Simulation summary

- gas-phase dissociative electron attachment e⁻ + AlMe(SH) → AlMe + SH⁻: CCSD(T)//ωB97X-D3(BJ) (remark: not checked against measurements) thermochemical onset at 0 K 0.26 eV
- gas-phase dissociative electron attachment e⁻ + Si(allyl)H3 → Si(allyl)H2 + H⁻: ωB97M-V//ωB97X-D3(BJ) (remark: not checked against measurements) thermochemical onset at 0 K 3.16 eV
- surface reaction CHCHCCCH(a) → CHCCCH(a) + CH(a) over Si-terminated IrSi(011) (axes b < a < c): optB88-vdW//rev-vdW-DF2 (remark: the same calculation in rev-vdW-DF2 missed its lab check) energy barrier for the surface reaction from the adsorbed initial state 1.84 eV
- gaseous Ni(EtCp)H, name: (ethylcyclopentadienyl)hydridonickel: ωB97M-V//ωB97X-D3(BJ) energy change of the anion on relaxation from the neutral geometry -0.15 eV
- polar orthorhombic (Pca21) HfO2 with Si on 6.25% of the cation sites, (111) film at 0% biaxial strain, one quasi-random Hf30Si2O64 cell, uniform polarization reversal with oxygen crossing the cation planes, through Pbcm: LDA (remark: not checked against measurements) polarization switching barrier 195.1 meV per formula unit, total energy change on polarization reversal with the dopant configuration frozen 0.2 meV per formula unit, P_s along c (ΔP/2) 79.1 μC cm⁻²
- amorphous In-Zn oxide (In:Zn = 2:1), O atom (of a hydroxyl; neighbours In at 2.13 Å (which has 6 O), In at 2.22 Å (6 O); H at 0.991 Å; 0.99 Å from the defect) at interstitial H (charge -1; as a hydroxyl; nearest metals In at 2.6 Å, Zn at 2.7 Å, In at 2.7 Å, In at 2.7 Å and Zn at 2.8 Å): LAK ΔSCF on r2SCAN geometries (remark: a learned potential made the glass; it may ionize in a larger cell; metals trap two of the electrons, and in HSE06 such forms are almost never as stable as charge +1; without the cell's charged background, about 0.2 eV higher per unit of positive charge) O 1s core-level binding energy shift relative to the O average in the defect-free film 0.71 eV
- thermal ALD of NiAl on Al/Ni-terminated NiAl(110) from NiCp(NO), then Al(CH3)3, then H2, doses: 10 Pa for 2 s then 100 Pa for 10 s then 100 Pa for 10 s, with 5 s purges: a mean-field microkinetic model on RPBE//rev-vdW-DF2 (worse than guessing on published processes) (remark: this model missed its lab check; the model has no sink for the precursor's carbon, so any that stays limits growth; saturation is unsure, as dense layers rebuild the surface; no growth of NiAl, with solid C favoured; that may be false, as this functional puts deposition too far uphill) net per-cycle Al growth at 100 °C 0.00 atoms/nm², net per-cycle Ni growth at 100 °C 0.00 atoms/nm², net per-cycle Al growth at 200 °C 0.00 atoms/nm², net per-cycle Ni growth at 200 °C 0.00 atoms/nm²
- adsorbate-free Mo(110), surface Mo atom (bonded to 10 Mo, and to Al of the adsorbate; 0.1 Å below the adsorbate-free surface's top heavy atom) beside intact adsorbed AlCl3, coverage 0.89 × 10¹⁴ cm⁻²: r2SCAN on r2SCAN+rVV10 geometries (remark: at best metastable, as a reacted form is lower) Bader charge on Mo in the ground state -0.49 e, q_Bader(Mo) with the core hole (hole charge included) -0.95 e
- the aqueous conversion of [VO(C2H3O2)(OH)2(H2O)] (distorted octahedral, singlet, ligand bound by 2 carboxyl O) to [VO2(C2H3O2)(H2O)] (trigonal bipyramidal, singlet, ligand bound by 2 carboxyl O), balanced by liquid water; ligand, in any protonation state: acetate: r2SCAN-D4/SMD//B3LYP-D4 with no outer waters (remark: not checked against measurements) change in standard Gibbs free energy at 25 °C 13.4 kJ/mol
- pre-reaction complex in the gas-phase reaction of Al(CH₃)₃ with Si(NH₂)₄ to give Al(NHSi(NH₂)₃)(CH₃)₂ and CH₄, singlet; second reactant: a molecular model of an amino group; surface modeled: silicon nitride: r2SCAN-D4//ωB97X-D3(BJ) (remark: not checked against measurements) H − H(separated reactants) at 298 K -108.1 kJ/mol
- wurtzite CoO(0001) with 5.7 bridging OH per nm² (a model of cobalt's native oxide), reaction HfCl4 → HfCl3* + Cl*, 1.40 nm² cell, gas at 10 Pa: transition-state theory on r2SCAN+rVV10 (remark: this method missed its lab check on sticking probabilities) lg(k_rev/s⁻¹), T = 250 °C 3.9, lg of the reactive collision probability at the surface at 250 °C 0.0
- freestanding (100)-oriented HfO₂ thin film 6 cation layers thick, cut from the ferroelectric orthorhombic Pca2_1 phase, 2 by 1 cell, nothing adsorbed on either side, c is the polar direction: LDA on r2SCAN+rVV10 geometries (remark: not checked against measurements) surface formation energy (mean of both faces) 1.9 J/m2, E_rel (reference: bulk monoclinic P21/c) 551.4 meV per cation, E(parent bulk) − E(monoclinic P21/c bulk) 48.6 meV per cation, magnitude of the vacuum-level step across the film 0.00 eV
- the aqueous cleavage of the Si-O bond of Si(OH)F2-OSiH3 (a cluster model of SiO2) by HF with H3O⁺, 3 further explicit waters, etchant at 1 mol/L, its parts already together, associative path: PBE0-D3(BJ)/SMD//B3LYP-D4 (remark: this method missed its lab check) Gibbs energy change ΔG for forming the prereaction complex from the separated reactants at 25 °C 26.9 kJ/mol, free energy of TS1 (Si–F formation with H transfer) relative to the isolated reactants at 25 °C 52.1 kJ/mol, Gibbs free energy of the first intermediate (adduct) relative to the separated reactants at 25 °C 30.0 kJ/mol, Gibbs energy ΔG of transition state 2 (transfer of hydrogen) relative to the infinitely separated reactants at 25 °C 35.7 kJ/mol, relative Gibbs energy of the adduct INT2 (25 °C, separated reactants as zero) 28.4 kJ/mol, Gibbs energy ΔG of the Si–O bond-breaking transition state TS3 at 25 °C referenced to infinitely separated reactants 39.1 kJ/mol
- CsCl-type NiAl(110) / 4 atomic planes of bcc Mo(110) / CsCl-type NiAl(110) junction, stack listed bottom to top, 4:6:4 surface unit cells, maximum strain 2.5%, twist between close-packed rows of successive crystals 16° then 16°: PBEsol (remark: the same calculation in r2SCAN missed its lab check; an idealized interface) W_adh between Mo and the upper NiAl slab 3.92 J/m2
- InGaZnO₄ (amorphous, low density, 5.24 g/cm³), O atom (neighbours Ga at 1.82 Å (which has 4 O), In at 2.16 Å (5 O), In at 2.19 Å (6 O); 3.47 Å from the defect) at an O vacancy holding one H (charge +1; as H on metal; the missing O was bonded to 1 In, 1 Ga and 1 Zn; nearest metals In at 2.1 Å, Zn at 2.4 Å, Ga at 3.3 Å, In at 3.5 Å and Zn at 3.7 Å): HSE06 ΔSCF on r2SCAN geometries (remark: not checked against measurements; a learned potential made the glass; includes a lasting rearrangement of the glass; without the cell's charged background, about 0.2 eV higher per unit of positive charge) O 1s core-level binding energy shift relative to the O average in the defect-free film -0.35 eV
- a free-standing (-111) film of 8 cation layers cut from monoclinic (P21/c) ZrO2, with 4 H2O taken up on each face per 44 Å² cell: LDA on r2SCAN+rVV10 geometries (remark: the same calculation in r2SCAN+rVV10 missed its lab check) surface formation energy (mean of both faces, relative to the crystal and free H2O at 0 K) -0.8 J/m2, binding energy per adsorbed H₂O relative to the pristine film (negative for favorable binding) -1.455 eV
- gaseous SbCl2I, name: dichloroiodoantimony: binary-encounter-Bethe (BEB) theory on Hartree-Fock orbitals with an ωB97M-V threshold (remark: not checked against measurements) σ_max (total electron-impact ionization) 15.2 Å², electron ionization (EI) cross-section peak energy 61 eV
- Si(100)(2×1) with 0.5 ML OH and 0.5 ML H paired on each dimer, with OH confined to one side of the row, surface Si atom (bonded to H and 2 Si, and to S of the adsorbate; 1.4 Å below the adsorbate-free surface's top heavy atom) beside adsorbed atomic S, coverage 0.85 × 10¹⁴ cm⁻²: r2SCAN+rVV10 (remark: a bond of the surface opens) r(Si-H) 1.49 Å, Si–Si bond length 2.35 Å, length of the Si-S bond to the adsorbed species 2.16 Å
- clean tungsten (110) surface, reaction MoCl5 → MoCl4* + Cl* at a full inhibitor layer of benzotriazole (bound by benzotriazole → C6H5N3*; 2.0 per nm²), less one molecule per cell,, 1.48 nm² periodic slab, gas held at 10 Pa: transition-state theory on r2SCAN+rVV10 (remark: not checked against measurements; with estimated vibrations) Arrhenius activation energy for reaction from the adsorbed state (400 °C) 0.36 eV, lg(A/s⁻¹) for the forward reaction of the adsorbed reactant, T = 400 °C 13.2, log10 of the forward rate constant from the adsorbed state (s⁻¹) at 400 °C 10.5, lg(k_rev/s⁻¹), T = 400 °C 11.1, log10(forward TOF / s⁻¹) at 400 °C, without the back reaction 4.1
- gaseous chlorine monofluoride (ClF), Cl atom (bonded to F), molecule in vacuo: HSE06 ΔSCF on r2SCAN+rVV10 geometries E_B(Cl 2p3/2) (E_vac = 0, calibrated to one experimental line) 209.42 eV, Cl 2p3/2 core-electron binding energy shift (ΔCEBE) relative to Cl bound to H in an isolated HCl molecule 2.03 eV
- Pd (Fm-3m), slip by 1/6[11-2] on (111), under 3% tensile strain along the plane's normal, counting the work against that constant stress: r2SCAN (remark: not checked against measurements) unstable stacking fault energy γ_usf with relaxation only normal to the slip plane 168 mJ/m², normalised shear displacement at the peak of the γ-line, out-of-plane relaxation only 0.6, maximum restoring stress, relaxation along the plane normal only 2.71 GPa, γ-surface energy at the full slip vector, atoms relaxed only perpendicular to the slip plane 124 mJ/m²
- rupture of the Si–N linkage of Si(NHSiH₃)₂F-NHSiH₃, a molecular model of silicon nitride, by HF together with H₃PO₄ in aqueous medium, with 3 extra water molecules treated explicitly, 1 mol L⁻¹ preassembled etchant, via an associative pathway: PBE0-D3(BJ)/SMD//B3LYP-D4 (remark: this method missed its lab check) ΔG(INT3, adduct) vs. separated reactants at 25 °C -13.9 kJ/mol, ΔG(isolated reactants → TS4 with 2 H transfers) at 25 °C -8.5 kJ/mol, free energy of the adduct INT4 relative to the isolated reactants at 25 °C -43.2 kJ/mol, relative Gibbs energy of transition state 5 (Si–N scission, 25 °C, separated reactants = 0) -4.0 kJ/mol, Gibbs energy ΔG of the post-reactive complex relative to the reactants at infinite separation (25 °C) -44.8 kJ/mol
- splitting of chemisorbed CH₃NHCH into adsorbed CH₃NHC and a hydrogen adatom on Si-terminated CoSi₂(111): rev-vdW-DF2 TS C···H distance (bond cleavage) 1.44 Å, absolute value of the transition-state imaginary frequency, frozen slab 641 cm⁻¹, net charge on the adsorbate at the saddle point (Bader partitioning) -0.59 e, ZPE(TS) − ZPE(reactant state) -0.16 eV
- amorphous HfO₂ film with Ti₃AlC(001) top and bottom electrodes, O atom (bonded to 1 Al at 1.84 Å, 1 Hf at 1.95 Å and 1 Ti at 2.07 Å; 1.3 Å outside the electrode's outer plane) in a stack: PBEsol ΔSCF on r2SCAN geometries (remark: atoms' shifts narrowly missed their lab check; one small model of the interface; the stack's own moments are left out; the shift's zero is unsure by a few tenths of an eV) oxygen 1s binding energy minus its average over the amorphous HfO₂ region 3 to 5.5 Å away from the metal -0.54 eV, initial-state shift of the oxygen 1s binding energy from its average in the amorphous HfO₂ at distances of 3 to 5.5 Å from the metal -0.24 eV, screening contribution to the O 1s binding energy shift relative to the average at 3–5.5 Å from the metal in amorphous HfO₂ -0.30 eV